DFT results

Calculations on the (110) surface of LiZnN (space group F-43m) with r2SCAN+rVV10 (remark: a learned potential puts a cut that couldn't be used 0.14 J/m² lower) yield a depth of the conduction band minimum below the vacuum level in semilocal DFT of 2.79 eV and an ionization potential (semilocal DFT) of 3.85 eV.
With HSE, we obtain for orthorhombic K<sub>3</sub>OCl (space group Pnma, orthorhombic) a theoretical band gap of 2.4 eV.